When KBaBi (space group P6$_{3}$/mmc) is calculated with r²SCAN+rVV10, the mass density is 5.34 g/cc, the ΔE vs. competing phases is -62 meV per atom and the cohesive energy is 2.84 eV per atom.
When ErMg$_{2}$Hg$_{3}$ (space group P$\bar{3}$m1) is calculated with DFT-LDA, the mass density is 11.04 g/cc and the density of states at the Fermi level is 0.39 per eV per atom.